Simulation summary

Task: estimate the r2SCAN+U result for the (10-10) facet of La3MnGa5O14 [P321] (top layer O, then La).
Answer: E_surf 1.09 J m⁻²

Task: estimate the r2SCAN result for the (011) facet of LiSm2OsO6 [P21/c] (top layer a half layer of Li, then O).
Answer: E_surf 1.17 J m⁻²

Q: What does r2SCAN+U give for the (11-22) surface of Ba2CrNbO6 [P63/mmc] (ending in O (out of BaO3) over half a plane of BaO, O, Nb, BaO2 (out of BaO3), Cr, BaO3, Cr, BaO3, Nb, O, BaO, O, Nb, BaO3 and Cr)?
A: The E_surf is 1.35 J m⁻².

Task: estimate the r2SCAN result for the (10-11) facet of hexagonal ZrO (top layer O, then Zr).
Answer: E_surf 1.68 J m⁻²

Task: estimate the r2SCAN result for the (101) facet of chalcopyrite GaAlP2 (top layer a half layer of P, then Ga, P and Al).
Answer: E_surf 1.31 J m⁻²

Q: What does r2SCAN give for the (10-14) surface of Sc2AsSe [R-3m] (ending in Sc2AsSe over Sc2AsSe)?
A: The E_surf is 0.63 J m⁻².

Task: estimate the r2SCAN+rVV10 result for the (101) facet of SbAsS3 [Pnma] (top layer S, then S).
Answer: E_surf 0.26 J m⁻²

Q: What does r2SCAN give for the (110) facet of orthorhombic OsB2 [Pmmn] (top layer B, then Os)?
A: The E_surf is 2.12 J m⁻².

Task: estimate the r2SCAN result for the (112) facet of BaZn2Sn2 [P4/nmm] (top layer ZnSn, then Ba2Zn2Sn2).
Answer: E_surf 0.59 J m⁻²

Task: estimate the r2SCAN result for the (111) facet of Bi2Cu5B4O14 [P-1] (top layer O, then Bi).
Answer: E_surf 0.33 J m⁻²

Task: estimate the r2SCAN result for the (001) facet of Sr2RhF7 [P21/c] (top layer Sr, then F, F and F).
Answer: E_surf 0.62 J m⁻²

Task: estimate the r2SCAN+U result for the (0001) facet of kutnohorite CaMn(CO3)2 (top layer a half layer of Ca, then CO3).
Answer: E_surf 0.83 J m⁻²

Task: estimate the r2SCAN result for the (001) surface of Co3Ga [Pmmn] (ending in CoGa over 2 Co).
Answer: E_surf 1.59 J m⁻²

Task: estimate the r2SCAN result for the (131) facet of Mo2B3 [Cmcm] (top layer B, then MoB, B and Mo).
Answer: E_surf 1.72 J m⁻²

Q: What does r2SCAN+U give for the (0001) facet of Ba3CoNb2O9 [P-3m1] (top layer a half layer of Co, then BaO3)?
A: The E_surf is 1.07 J m⁻².

Q: What does r2SCAN+rVV10 give for the (001) facet of Sb2S3 [P-1] (top layer S, then S and Sb)?
A: The E_surf is 0.16 J m⁻².